At the DFT-HSE06 level, sodium zinc orthosilicate (Na2ZnSiO4) in Pc shows a calculated least direct gap of 5.31 eV. According to an estimate of Ce³⁺'s light (r2SCAN+U ΔSCF and a learned potential's force constants, scaled to measurement), KBa3Ga5Se10Cl2 in P1 has an estimated energy of Ce³⁺'s 5d-4f emission of 2.85 eV. According to DFT-r2SCAN, the Ti3Si2N6(0001) surface in R-3m has a work function of 5.10 eV. At the DFT-PBEsol level, LaNiIn in Pnma shows a density of 8.07 g/cm³ and a states at Fermi level of 0.58 per eV per atom. According to DFT-r2SCAN, the BaPtGa(0001) surface in P-6m2 has a surface energy of 0.74 J/m². According to DFT-HSE06, Ag2CdSnSe4 in Pc has a calculated least direct gap of 1.00 eV. According to HSEsol, KTaO2 in P63/mmc has a volume of 12.2 Å³ per atom. According to r2SCAN+rVV10, Ag2SiAs2 in I-42d has an energy of formation of 0.00 eV per atom. According to DFT-r2SCAN, the Ga2Ir3Se4(1 0 3) surface in P21/c has a surface energy of 1.05 J/m². According to the study of doping limits (r2SCAN, against HSE06's band edges), Sc2O2Se in P-3m1 has a p-type doping limit above the valence-band top of -0.55 eV and a n-type doping limit below the conduction-band bottom of -0.29 eV. At the DFT-r2SCAN level, Sc10Zr10Ru15Ag9Si in I4 shows a bulk modulus of 144 GPa. According to r2SCAN+rVV10, MgCdSeS in P3m1 has a volume of 25.4 Å³ per atom. According to DFT-r2SCAN, BaSi2O2N2 in P21/c has a calculated band gap of 4.42 eV. As measured, BaSi2O2N2 (phase not stated) has a band gap of 6.6 eV. According to DFT-HSE06, TeSe in P1 has a calculated least direct gap of 1.09 eV. When Se0.5Te0.5 (alloy, P3121) is measured, the optical gap is 0.75 eV (approximate, nominal composition, optical absorption). At the r2SCAN+rVV10 level, MgCdTe2 in P-4m2 shows an energy of formation of -0.77 eV per atom. According to DFT-r2SCAN, Na2SiTe3 in P42/mcm has an energy of formation of -0.46 eV per atom.